[r2SCAN+rVV10] amorphous SiO₂ surface model (OH coverage = 4.1 nm⁻²), band of the rock of CH3 bonded to Si (mixed with the motion of the slab's own bonds; the 3rd highest in wavenumber of 3 such; one mode per cell) at the reacting site after the step O-H* + SiMe3Cl → O-SiMe3* + HCl, 1.5 nm² per periodic cell (remark: not checked against measurements; one small patch, and a learned potential made the glass; the product may have lower forms; less sure, as it couples to atoms that were held): per-cell infrared absorption intensity for light polarized normal to the surface = 3.3 km/mol
[PBEsol] H-passivated Si(100)-2×1 surface made up of H–Si–Si–H dimers, band of the Si-H stretch of SiH bonded to three Si (one mode per cell) at the reacting site before the step Si-H* + SiPh(OMe)3 → Si-SiPh(OMe)2* + MeOH, 1.2 nm² per periodic cell (remark: not checked against measurements; rough, from few k-points): in-plane infrared intensity I_x + I_y per cell = 19 km/mol
[r2SCAN+rVV10] amorphous Si₃N₄ surface carrying 4.3 × 10¹⁴ NH₂/cm² and 4.3 × 10¹⁴ NH/cm², band of the bend of NH bonded to two Si (mixed with the antisymmetric Si-N stretch of NH bonded to two Si; the 2nd highest in wavenumber of 3 such; 3 modes per cell), 1.2 nm² per periodic cell (remark: not checked against measurements; one small patch, and a learned potential made the glass): per-cell infrared absorption intensity for light polarized normal to the surface = 26 km/mol
[rev-vdW-DF2] hydroxylated (-111)-oriented monoclinic HfO₂ surface with 2.3 × 10¹⁴ terminal and 2.3 × 10¹⁴ bridging OH per cm², band of the Hf-O stretch of OH bonded to Hf (one mode per cell) at the reacting site after the step (O)2HfCl2* + H2O → (O)2HfCl(OH)* + HCl (earlier: HfCl4 binds at O-H and loses Cl as HCl, then the grafted group loses Cl as HCl to another O-H), 1.3 nm² per periodic cell (remark: not checked against measurements; the product may have lower forms): per-cell infrared absorption intensity for light polarized normal to the surface = 1.4 km/mol